DFT results

CsAuCdTe2 (Cmme); r2SCAN meta-GGA; hole mass (harmonic mean over directions) 0.619 m_e
NiCo (Pm-3m); HSE06 hybrid DFT; net magnetic moment 1.40 μB/atom; vs experiment: Co0.5Ni0.5 (alloy, fcc, Fm-3m): saturation moment per atom = 1.173 μB (298 K)
SbGa2Al3As6 (P3m1); HISS; computed smallest direct gap 0.830 eV
SrCaCdI6 (P312); PET-OMat-S+D3(BJ) (machine-learned potential); shear modulus (Hill average) 6.58 GPa; Young's modulus (Hill average) 16.99 GPa; highest zone-centre vibration of the computed cell 179.8 cm⁻¹; energy of mixing from Ca2CdI6 and Sr2CdI6 in the P-31m structure 1.734 meV/atom; Poisson's ratio (Hill average) 0.291
Nb2MoRu4Rh (P4/mmm); MACE-MPA-0 (machine-learned potential); volume 15.3 Å³/atom
ordered CaAuAgSi1.5Ge0.5 (C2); DFT-LDA (remark: doubtful: it includes the strain energy of another functional's geometry); formation energy -0.48 eV/atom
Sc3TiGa2Co6 (Immm); r2SCAN meta-GGA (remark: doubtful: the cells may be in different spin or electronic states, so their differences needn't come from the stated change); density 7.080 g/cm³; mean distance to the nearest neighbour 2.537 Å; mean distance from Ti to its 8 nearest neighbours 2.519 Å; mean distance from Ga to its 8 nearest neighbours 2.610 Å
Li2RbPSe2S2 (Fmm2); vdW-DF-C09; energy of mixing from Li2RbPS4 and Li2RbPSe4 in the I-42m structure 1.143 meV/atom
ordered CrTe1.25Se0.75 (R3); r2SCAN+rVV10; density of states within about 0.4 eV of the Fermi level 0.513 states/eV per atom; spin polarisation near the Fermi level 29.53 %; largest spin moment on one atom 3.243 μB; energy of mixing from CrSe2 and CrTe2 in the Pa-3 structure 16.49 meV/atom
Ge3O4 (P21/c), +1.5% uniaxial strain along [001]; r2SCAN+rVV10; lowest optical phonon at the zone centre (negative if imaginary) 107.8 cm⁻¹
BeCu2Br3Cl (Cm); r2SCAN meta-GGA; static dielectric constant 5.8
MoCo2 (Fd-3m); PBEsol+SOC; density of states within about 0.2 eV of the Fermi level 1.642 states/eV per atom; largest spin moment on one atom 0.831 μB; largest orbital moment on one atom, in size 0.053 μB
Li2ZnCl2Br2 (Cmmm); HSE06 hybrid DFT; formation energy -1.53 eV/atom
GaAlN2 (Pmmn), +1.5% shear strain between [010] and [001]; r2SCAN meta-GGA; computed smallest direct gap 3.008 eV
Sc3CoAl3Ge2 (P-62m), +1.5% biaxial strain in the (10-10) plane; SCAN+rVV10; density of states within about 0.2 eV of the Fermi level 0.290 states/eV per atom; energy relative to the unstrained cell 4.856 meV/atom; mean in-plane stress, positive in tension 3.442 GPa
AlInGa4PAs5 (Pmm2); PET-MAD-S 1.6 (machine-learned potential); volume 23.3 Å³/atom
Al5P2AsN2 (I-4m2); r2SCAN+D4; lowest optical phonon at the zone centre (negative if imaginary) 86.33 cm⁻¹; mean electronic relative permittivity 7.112; long-wavelength refractive index (mean over directions) 2.667; birefringence (extraordinary less ordinary index) 0.096
NaLiPd3O4 (Imm2); HSE06 hybrid DFT; highest zone-centre vibration of the computed cell 636.0 cm⁻¹
ordered Hf0.75Zr0.25Se1.5Te0.5 (P2/m); r2SCAN meta-GGA; density of states within about 0.4 eV of the Fermi level 0.145 states/eV per atom
ordered Ge2.5Sn0.5N4 (R-3m); r2SCAN meta-GGA; mean electron effective mass 0.19 m_e
ZrMo3Ga2C2 (P3m1); DFT (PBEsol); formation energy -0.36 eV/atom
ordered In0.5Ga0.25Al0.25As (I-4); HSE06 hybrid DFT; computed band gap 1.17 eV
ordered Mg0.875Zn0.125 (Fm-3m); DFT (PBEsol); phonon-limited resistivity at 300 K 5.7 μΩ cm
ordered CaSe0.5Te0.5 (R-3m); TASK; computed smallest direct gap 3.695 eV
Sr2Au3Ge (R-3m); DFT (PBEsol); density of states within about 0.2 eV of the Fermi level 0.394 states/eV per atom
WCo4Al3 (I4/mmm); HSE06 hybrid DFT; lowest optical phonon at the zone centre (negative if imaginary) 175.4 cm⁻¹
Lu2AsBi (R-3m), +2.4% biaxial strain in the (0001) plane, other dimensions held; HSE06 hybrid DFT; lowest optical phonon at the zone centre (negative if imaginary) 75.59 cm⁻¹
Ag2PbS2Te (Imm2); SCAN (remark: doubtful: it includes the strain energy of another functional's geometry); formation energy -0.11 eV/atom
ordered La3AsSb0.5P0.5Bi (C2/m); MACE-MPA-0 (machine-learned potential); bulk modulus 53 GPa
ordered Cd0.75Hg0.25Se (R3m); SevenNet-0 (machine-learned potential); volume 30.2 Å³/atom
AuIn3As2Te2 (P-4m2), at 4 GPa; OFR2; volume 28.4 Å³/atom
ordered Mg0.5Cd0.25Hg0.25Te (P3m1), +1% biaxial strain in the (0001) plane; DFT (PBEsol); volume 34.3 Å³/atom